Computed values

Crystal  Symmetry  System  Functional  Remark  Result
gaseous CuF(vtms)  -  name: fluoro(vinyltrimethylsilane)copper  G0W0@ωB97X-D3(BJ)//ωB97X-D3(BJ)  not checked against measurements  EB of occupied level 7 (numbered from the HOMO, degenerate levels grouped) 11.4 eV; EB of occupied level 8 (numbered from the HOMO, degenerate levels grouped) 11.6 eV; EB of occupied level 9 (numbered from the HOMO, degenerate levels grouped) 12.0 eV; EB of occupied level 10 (numbered from the HOMO, degenerate levels grouped) 12.0 eV; EB of occupied level 11 (numbered from the HOMO, degenerate levels grouped) 12.2 eV; EB of occupied level 12 (numbered from the HOMO, degenerate levels grouped) 13.3 eV
InGaZnO4  P2/m  interstitial O next to interstitial O, with its cations ordered, net spin 1 μB at charge +1 and 0 μB at charge 0  HSE  one charge is never the lowest (negative U); the pair isn't bound at some charges; from an extrapolated curve; such values missed their lab check  Franck–Condon relaxation energy in charge state +1 after a vertical transition from charge state 0 1.12 eV
amorphous InGaZnO_x (In/Ga/Zn molar ratio 1/4/1)  -  O atom (neighbours Ga at 1.86 Å (which has 4 O), Ga at 1.87 Å (4 O), Zn at 2.32 Å (5 O), In at 2.42 Å (4 O); 3.23 Å from the defect) at an O vacancy (charge 0; the missing O was bonded to 1 In and 1 Ga; nearest metals Ga at 1.6 Å, In at 1.7 Å, Ga at 2.8 Å, Zn at 3.0 Å and Ga at 3.7 Å)  r²SCAN with a full core hole  such values missed their lab check; a learned potential made the glass  defect-induced shift of the same atom's O K-edge onset -0.35 eV; centre-of-gravity shift of the O K-edge absorption spectrum with respect to the same atom in the defect-free cell 0.05 eV
isolated Co adatom on Ta(100)  -  -  r²SCAN+rVV10  this method missed its lab check on barriers  Ed (hopping, easiest direction) 1.206 eV
the reaction CH3CCH* → CH3CC* + H* on Al/Cu-terminated θ-CuAl2(101)  -  -  harmonic transition-state theory on RPBE//rev-vdW-DF2  -  log10 of the forward rate coefficient in s⁻¹ at 200 °C -4.0; log10 of the forward rate coefficient in s⁻¹ at 300 °C -0.9; log10 of the forward rate coefficient in s⁻¹ at 400 °C 1.2; log10(k_rev/s⁻¹) at 300 °C, per site at unit coverages 6.2; log10 of the fraction of gas-phase collisions with the surface that lead to reaction at 300 °C -8.1
a-In-Zn-O (cation ratio In:Zn = 1:3)  -  Zn atom (neighbours O at 1.93, 1.97, 2.06 and 2.09 Å; nearest metal Zn at 3.01 Å; 2.94 Å from the defect) at an O vacancy (charge +2; the missing O was bonded to 4 Zn; nearest metals Zn at 1.5 Å, Zn at 1.9 Å, Zn at 2.8 Å, Zn at 2.9 Å and Zn at 3.0 Å)  r²SCAN  such values missed their lab check; a learned potential made the glass; includes a lasting rearrangement of the glass  ⁶⁷Zn NMR quadrupolar coupling parameter C_Q 22.0 MHz; electric field gradient asymmetry parameter 0.65
[Hf(C2H4NO2)2(OH)4]²⁻ in aqueous solution  -  pentagonal bipyramidal, singlet, ligand bound by 2 amine N and 1 carboxyl O; ligand, in any protonation state: glycinate  B3LYP-D4/C-PCM with no outer waters  -  O–H bond length of the H with the most positive partial charge 0.966 Å; E_ZPE 499.3 kJ/mol; hafnium coordination number (CN) 7
single Bi atom adsorbed at an A-type, square-microfaceted step of Pd(111)  -  -  RPBE  the same calculation in r2SCAN+rVV10 missed its lab check on barriers; the slab's magnetism may be an artefact  terrace hopping barrier, upper terrace 0.087 eV; ledge diffusion barrier, hopping at the foot of the step 0.371 eV; step-descent barrier by hopping, from the upper step edge 0.714 eV; Schwoebel barrier for hopping over the step edge (descent saddle less terrace saddle) 0.733 eV; Ea for step descent by exchange (initial state at the upper step edge) 0.216 eV; ESB for descent by exchange (descent transition state relative to terrace transition state) 0.236 eV
Al diffusion along the coincidence interface of Ir(111) with Si-terminated 3C-SiC(111)  -  matched at 4:3 surface cells, rotated by 30°, SiC strained by 1.9% and 1.9%  r²SCAN  this method missed its lab check; an idealized interface  Em(Al_Ir–V_Ir) along [-101] 2.74 eV; Em(Al_Ir–V_Ir) along [1-21] 2.74 eV
c-silicon  -  As on a lattice site next to Pt on a lattice site (As_{Si}–Pt_{Si}), total magnetization (μB): 1 for q = 0, 2 for q = -1  HSE  the spin is unsure  charge-state transition level (-/0) referenced to the VBM 1.01 eV; charge-state transition level (-/0) under the CBM 0.13 eV
pristine Rh(111)  -  ordered monolayer of the alcohol C18H38O (R-OH → RO* + ½ H2, R = octadecyl), packing density 5.36 molecules/nm², 1 per supercell  rev-vdW-DF2  not checked against measurements  energy of reaction per attached molecule starting from the unfunctionalised substrate and the gas (negative if downhill) -1.62 eV; ΔE_rxn per unit area (vs uncoated surface + gas, negative if exothermic) -8.7 eV/nm²; surface work function prior to functionalisation 5.46 eV
a-In-Ga-O (cation ratio In:Ga = 2:1)  -  O atom (bonded to 2 In and 1 Ga; 3.40 Å from the defect) at interstitial H (charge -1; as H on metal; nearest metals In at 1.7 Å, Ga at 2.6 Å, In at 2.8 Å, In at 3.0 Å and In at 3.4 Å)  HSE06 on r²SCAN geometries  such values missed their lab check; a learned potential made the glass; usually not the lowest form at this charge; includes a lasting rearrangement of the glass  ¹⁷O NMR quadrupolar coupling parameter C_Q 5.43 MHz